Computed values

| formula | system | theory | remark | computed band gap E_g [eV] |
|---|---|---|---|---|
| α-Bi2SeO5 | ε_biax = +1.6% in the (001) plane | PBE0 | doubtful: the step to a band edge, which was taken from another method's bands, may not hold here | 4.72 |